Calculated properties

Calculations on CsDy2Ag3Te5 (cesium dysprosium silver telluride) [Cmcm, No. 63] with r²SCAN+rVV10 yield a formation energy of -1.04 eV/atom.

Calculations on Bi2In2Te5 (bismuth indium telluride) [P-3m1, No. 164] with r²SCAN+rVV10 yield a formation energy of -0.27 eV/atom.

With r²SCAN+rVV10, we obtain for Ba3Y4O9 (barium yttrium oxide) [R-3m, No. 166] a formation energy of -3.50 eV/atom.

Calculations on LaFe2Al2B (lanthanum iron aluminum boride) [P4/mmm, No. 123] with r2SCAN meta-GGA yield a formation energy of -0.29 eV/atom.

With r2SCAN meta-GGA, we obtain for MgTi4Co5 intermetallic [R-3m, No. 166] (spin-unpolarized) a formation energy of -0.20 eV/atom.

With r2SCAN meta-GGA, we obtain for Rb2B2Se7 [C2/c] a formation energy of -0.62 eV/atom.

Calculations on Pd2PbBi intermetallic [Cm, No. 8] with r²SCAN+rVV10 yield a formation energy of -0.29 eV/atom.

Calculations on CaZrN2 (calcium zirconium nitride) [I41/amd, No. 141] with r2SCAN meta-GGA yield a formation energy of -1.68 eV/atom.

Calculations on Cd5TeSe4 [I-4] with r2SCAN meta-GGA yield a formation energy of -0.72 eV/atom.

With r2SCAN meta-GGA, we obtain for O6Sb2Sr3 [P-1, No. 2] a formation energy of -2.42 eV/atom.

Calculations on CaV2O5 (calcium vanadium oxide) [Pmmn, No. 59] with r²SCANh yield a formation energy of -2.99 eV/atom.

With HSEsol, we obtain for WMoO4 (tungsten molybdenum oxide) [P21, No. 4] a formation energy of -2.00 eV/atom.

With r2SCAN meta-GGA, we obtain for CrB-type ScSi [Cmcm] a formation energy of -0.87 eV/atom.

Calculations on KCu2AsS3 [P-1] with HSE06 hybrid DFT yield a formation energy of -0.57 eV/atom.

With r²SCAN+U, we obtain for BaTa2V2O11 (barium tantalum vanadium oxide) [R-3m, No. 166] a formation energy of -2.96 eV/atom.

Calculations on Fe5Si3 (iron silicide) [R-3m, No. 166] with r2SCAN meta-GGA yield a formation energy of -0.23 eV/atom. Measurements on Fe5Si3 (P63/mcm) find a formation enthalpy of -245 kJ/mol (298 K).